Simulation summary

crystal; symmetry; system; functional; remark; result
wurtzite aluminum nitride; -; complex formed by Si incorporated on the Al sublattice and Zr incorporated on the Al sublattice (Si_Al–Zr_Al), charge +1, spin 1/2, about C1 symmetry, nucleus: N with 3 Al at 1.86 to 1.88 Å and 1 Zr at 2.20 Å, 2.2 Å from the atom with the most spin; PBEsol on HSE06 geometries; -; "a_iso(¹⁴N) -2.19 MHz; ¹⁴N anisotropic hyperfine constant b (A∥ = a + 2b) 1.43 MHz; ¹⁴N nuclear quadrupole coupling constant 0.42 MHz; Voronoi atomic spin population ρ 0.049 electrons"
rutile (titanium dioxide); -; Ta incorporated on the Ti sublattice (Ta_Ti), charge 0, spin 1/2, about C2v symmetry, nucleus: Ti with 6 O at 1.93 to 2.00 Å, 3.56 Å from the atom with the most spin, mean of 2 alike; PBEsol on HSE06 geometries; "not checked against measurements; the defect's images may have set the spin's place"; ⁴⁷Ti quadrupolar coupling constant -12.0 MHz
tungsten carbide; P6̄m2, No. 187; WC-type, uniaxial tension along [101̄1], other stress components relaxed; r2SCAN meta-GGA; -; "volume strain εV in tension at ε = 13.8% 7.8 %; volume strain εV in tension at ε = 15% 8.2 %"
an N vacancy with added F near the interface of Si3N4 on Si(001); -; 3.7 Å into the amorphous Si3N4 from interface 1; HSE06 hybrid DFT; "one site in one model; not checked against measurements"; "binding energy Eb referenced to an isolated F atom, positive for a bound state, with the defect charge unchanged at +1 3.90 eV; binding energy Eb referenced to an isolated F atom, positive for a bound state, with the defect charge unchanged at 0 5.16 eV; Eb vs. free F atom (EF = EV of Si, positive if bound) 4.95 eV; fluorine binding energy referenced to the free atom for a Fermi level in the middle of the silicon band gap (positive when bound) 5.12 eV; energy required to remove F as a free atom with EF at the bottom of the Si conduction band 4.78 eV"
vanadium on In's site in free-standing monolayer InSe; -; -; r²SCAN+rVV10; "a lower bound, as the guest's own compounds aren't counted; not checked against measurements"; "ΔEf, neutral charge state, In-rich, V supplied by bcc V 0.79 eV; ΔEf, neutral charge state, Se-rich, V supplied by bcc V -0.41 eV"
gas-phase oxidative addition Ir(EtCp) + Cl2 → Ir(EtCp)Cl2; -; -; ωB97X-D3(BJ); -; "cleaved Cl-Cl bond distance in the product 3.22 angstrom; MBO of the cleaved Cl–Cl bond in the product 0.00; newly formed Ir–Cl bond distance in the product 2.28 angstrom; net atomic charge of Ir in the product from Hirshfeld population analysis 0.23 e"
CdI2-type hafnium disulfide; -; interstitial Ni (Niᵢ), each chemical potential set to the energy per atom of the pure element; HSE06 hybrid DFT; "a lower state may be missing; a hybrid suits this metal reservoir poorly; not checked against measurements"; "formation energy (EF = Eg/2) -0.79 eV; most stable charge state with the Fermi level at midgap 2 e; formation energy E_f of the defect with charge +2 for a Fermi level at the top of the valence band -2.66 eV; formation energy E_f of the defect with charge +1 for a Fermi level at the top of the valence band -1.39 eV; formation energy E_f of the defect with charge 0 for a Fermi level at the top of the valence band -0.04 eV"
Si₀.₅Ge₀.₅(100) passivated with OH on the Si end and H on the Ge end of every dimer, switching sides from one dimer to the next in the row; -; "C atom (in C5H13AlO; bonded to H, O and 2 C) of reacted AlMe2(OiPr) (turned into C5H14AlO2 (with OH from the slab, on Si)), adsorption density 0.82 nm⁻²"; HSE06 ΔSCF on r²SCAN+rVV10 geometries; "its lab check passed, but had no case like this; one random arrangement of the alloy; other products may be lower; less sure, as electrons probably drifted into a level that the hole pulls down"; C 1s binding energy (referenced to the vacuum level of the adsorbate-free surface, calibrated to one measured line) 291.12 eV
wurtzite AlN with 12.5% Sr and 12.5% Zr on the cation sublattice; -; zero external stress, single Al₃₆Sr₆Zr₆N₄₈ SQS cell, lowest-lying free (unconstrained) switching path found, 48-f.u. cell; HSE06 on r²SCAN+rVV10 geometries; -; theoretical band-gap energy (at the transition state) 2.55 eV
(111)-oriented CoSi₂ with a bare surface ending in the atomic planes Si, Co, Si; -; Cl atom (bonded to W, and to Co and Si of the surface) of intact adsorbed WOCl4, adsorption density 0.91 nm⁻²; PBEsol ΔSCF on r²SCAN+rVV10 geometries; "its lab check passed, but had no case like this; partly dissociated, with a bond stretched by over 18%; at best metastable, as a reacted form is lower"; EB(Cl 2p3/2) (EF = 0, calibrated to one experimental line) 198.60 eV
dissociation of adsorbed RuF₅ into RuF₄* and F* on Al-terminated RuAl(100) bearing 5.6 CH₃ per nm²; -; slab area 1.07 × 10⁻¹⁴ cm² per cell; optB88-vdW//rev-vdW-DF2; "the same calculation in rev-vdW-DF2 missed its lab check on clean surfaces' barriers; the layer rearranges into a higher form than its reference, and a lower one may exist; any barrier to entering the layer is left out"; TS energy vs. gas-phase reactant -7.09 eV
vitreous As₂Se₃; -; reaction As-As + HF → As-F + H-As of one molecule with one As-As bond, one 2.57 Å As–As bond picked for a low transition state, attacked As bonded to 2 Se and 1 As, leaving As bonded to 2 Se and 1 As at 93° and 104° to the bond; PBE0-D3(BJ) on r²SCAN+rVV10 geometries; "a learned potential made the glass; the highest of 2 saddles"; theoretical transition-state band gap at Γ 2.13 eV
HCOOH* → HCO* + OH* on PF₃-precovered Ir(111) (2.9 PF₃/nm²); -; slab area 1.03 × 10⁻¹⁴ cm² per cell; RPBE//rev-vdW-DF2; any barrier to entering the layer is left out; TS energy vs. gas-phase reactant 0.80 eV
gas-phase reaction of (acac)Ir(cod) with SiH₂Cl₂ to form Ir(SiHCl₂)(cod) and enolic acetylacetone; -; Hacac: acetylacetone (enol), acac: acetylacetonate, cod: 1,5-cyclooctadiene; transition-state theory with Eckart tunneling on ωB97M-V//ωB97X-D3(BJ); not checked against measurements; "log10(k∞/cm³ molecule⁻¹ s⁻¹) at 100 °C -22.5; log10(k∞/cm³ molecule⁻¹ s⁻¹) at 200 °C -19.9; log10(k∞/cm³ molecule⁻¹ s⁻¹) at 300 °C -19.0; log10(k∞/cm³ molecule⁻¹ s⁻¹) at 400 °C -18.4"
magnesium oxide; Fm3̄m, No. 225; complex formed by Li incorporated on the Mg sublattice and Na incorporated on the Mg sublattice (Li_Mg–Na_Mg), ground-state configuration in each charge state; HSE06 hybrid DFT; "the pair may not be bound; not checked against measurements"; "shift of the defect formation energy on -1.5% hydrostatic volume change, q = -2, Fermi level pinned at the valence band maximum 116 meV; shift of the defect formation energy on +1.5% hydrostatic volume change, q = -2, Fermi level pinned at the valence band maximum -119 meV; ΔEf at -2% biaxial strain in the (001) plane, lowest-energy defect orientation, q = -2, EF = E_VBM 80 meV; ΔEf at +2% biaxial strain in the (001) plane, lowest-energy defect orientation, q = -2, EF = E_VBM -302 meV; strain-induced shift in formation energy for the lowest-energy defect orientation, uniaxial stress along [110], -1% strain, q = -2, EF = E_VBM -18 meV; strain-induced shift in formation energy for the lowest-energy defect orientation, uniaxial stress along [110], +1% strain, q = -2, EF = E_VBM -151 meV"
monoclinic ZrO2; P21/c; Ca on Zr's site next to a vacancy of O, charge -1, spin 1/2, on the O site with 3 Zr at a mean 2.09 Å, about C1 symmetry, nucleus: Ca with 6 O at 2.19 to 2.36 Å, part of the defect, 4.06 Å from the atom with the most spin; r²SCAN on HSE06 geometries; -; "⁴³Ca quadrupolar coupling constant CQ -4.87 MHz; Voronoi atomic spin population ρ 0.106 electrons"
hydroxylated monoclinic HfO₂(1̄11) slab carrying 2.3 bridging and 2.3 terminal OH groups per square nanometer; -; "band of the bend of OH bonded to two Hf (the higher in wavenumber of 2 such; 2 modes per cell) at the reacting site before the step O-H* + ZrCl4 → O-ZrCl3* + HCl, computational cell 1.3 nm² in area"; r²SCAN+rVV10; such values missed their lab check in r2SCAN+rVV10; "harmonic wavenumber of the lowest mode in the band 1079 1/cm; ω_harm (highest mode of the band) 1088 1/cm"
IrSi; Pnma; He trapped at a vacancy of Si; PBEsol on rescaled r²SCAN geometries; not checked against measurements; "log10 of the vacancy concentration per host atom required to trap 50% of the He at 100 °C -24.2; log10 of the vacancy concentration per host atom required to trap 50% of the He at 400 °C -13.9; log10 of the vacancy concentration per host atom required to trap 50% of the He at 800 °C -9.1"
BF₃* on rutile SnO₂(110) fluorinated with 4.7 on-top and 4.7 bridging F per nm²; -; intact molecule, surface coverage 0.78 nm^-2; rev-vdW-DF2//r²SCAN+rVV10; "not checked against measurements; depends on the slab's thickness"; adsorption energy, defined as E(adsorbate/surface) − E(surface) − E(free adsorbate) -0.27 eV
magnesium aluminate; Fd3̄m, No. 227; mode I cleavage on (100), spinel structure, cut between atomic planes 0.90 Å apart, O outermost on one side and Mg on the other; r2SCAN meta-GGA; may depend on the slab's thickness; unrelaxed cleavage energy at full separation 5.739 J/m^2
HZO; Pc, No. 7; complex formed by W incorporated on the Hf sublattice and a native O interstitial (W_Hf–Oᵢ), polar orthorhombic phase, Hf and Zr in alternate (001) planes, charge -2, spin 1, about C1 symmetry, nucleus: Hf with 7 O at 2.04 to 2.25 Å, 3.59 Å from the atom with the most spin; HSE06 hybrid DFT; "hardly checked against measurements for such a metal; the isotropic part lacks core polarization"; "¹⁷⁷Hf HFC principal value Aii (lowest in magnitude) 6.22 MHz; ¹⁷⁷Hf principal hyperfine coupling constant (middle by magnitude) 6.47 MHz; ¹⁷⁷Hf A-tensor eigenvalue of largest magnitude 7.49 MHz"
gaseous Rh(CO)(PMe3); -; name: carbonyl(trimethylphosphine)rhodium; binary-encounter-Bethe (BEB) theory on G0W0 levels//ωB97X-D3(BJ); not checked against measurements; "peak total electron-impact ionisation cross-section 24.6 Å²; electron energy at the peak of the ionisation cross section 72 eV"
adsorbed PH₃ on Ge(110):H with every surface Ge site bearing one H; -; intact molecule, surface coverage 0.74 nm^-2; r²SCAN+rVV10; -; "net charge of the adsorbed species by Bader partitioning 0.00 e; ΔE_vac on adsorption -0.10 eV"
titanium aluminide; P4/mmm, No. 123; L1_0, uniaxial tensile stress along [101] with the remaining stress components relaxed to zero; r2SCAN meta-GGA; "not checked against measurements; run without spin, though a magnetic state lies lower at the highest stress"; engineering tensile strain at peak stress 13.8 %
H/Si(100)-(2×1) at 1 ML coverage (one H on each dimerized Si); -; "band of the symmetric C-H stretch of CH3 bonded to C (mixed with the antisymmetric C-H stretch of CH3 bonded to O; 2 modes per cell) at the reacting site after the step Si-H* + Hf(MeCp)2Me(OMe) → Si-Hf(MeCp)2(OMe)* + CH4, computational cell 1.2 nm² in area"; DFT (PBEsol); "not checked against measurements; the product may have lower forms"; integrated IR absorption intensity per cell, polarised along the surface normal 21 km/mol
a-InGaO (In:Ga = 3:1); -; O atom (bonded to 1 In and 2 Ga at 1.81 to 2.13 Å), undefected host, quenched structure no. 8; HSE06 on r²SCAN geometries; "such values missed their lab check; a learned potential made the glass"; ¹⁷O QCC (C_Q) 6.33 MHz
first intermediate in the aqueous cleavage of the Al-N bond of Al(OH)2(H2O)-NHAl(OH)2(H2O) (a cluster model of AlN) by two HF; -; "3 further explicit waters, etchant at 1 mol/L, its parts already together, a path on which the metal first binds the new group; at this point: with the bond whole and a new group other than water on the metal"; ωB97M-V/SMD//B3LYP-D4; -; WBI of the newly formed Al–F bond 0.49
the aqueous cleavage of the Ga-O bond of GaCl2(H2O)-OGa(OH)2(H2O) (a cluster model of Ga2O3) by acid hydrolysis with H3O⁺; -; 3 further explicit waters, etchant at 1 mol/L, hydrolysis; ωB97M-V/SMD//B3LYP-D4; "this method missed its lab check; the metal has fewer neighbors than in many solids, so may react far more easily than its film; the metal may hold too few waters; ωB97M-V's barriers on metals are below measured ones; forms with a further bridge, which can be much lower, were left out"; "Gibbs free energy barrier at 25 °C (largest rise from the reactants or any preceding minimum) 27.3 kJ mol⁻¹; log₁₀(k_TST/s⁻¹) per bond (25 °C, [etchant] = 1 M) 8.0"
the gas-phase abstraction TiCpCl3 + SiCl3 → TiCpCl2 + SiCl4; -; -; PBE0-D3(BJ)//ωB97X-D3(BJ); the same calculation in ωB97M-V missed its lab check on transition metals' reaction enthalpies; ΔH of reaction at 298 K -104.6 kJ mol⁻¹
solid V(C8H11)2 (C8H11 has SMILES CC1(C)C=C[CH-]C=C1); -; molecular solid, P21/c, 4 f.u. per primitive cell; r²SCAN-D4//rev-vdW-DF2; the same calculation in rev-vdW-DF2 missed its lab check on differences between like compounds; "sublimation energy excluding zero-point and thermal contributions 81.8 kJ mol⁻¹; molar enthalpy of sublimation at T = 298 K, taken as the electronic sublimation energy minus 2RT 76.9 kJ mol⁻¹; D4 term of the sublimation energy excluding zero-point and thermal effects 60.9 kJ mol⁻¹"
extra H atom at an interstitial site near the amorphous ZrO₂/amorphous Al₂O₃ interface; -; 4.7 Å from interface 2 in a-Al₂O₃, bonded to 1 O for q = +1 and to 2 Al for q = -1, EF at the VBM of a-ZrO₂, relative to H₂ molecules; HISS; "one site in one model; its depth differs with its charge; not checked against measurements"; E_form(q = +1) -3.65 eV
one Pt adatom at the A step of Zr(0001), the step with a square microfacet; -; -; DFT (PBEsol); -; energy change on moving from the terrace to the foot of the step -0.569 eV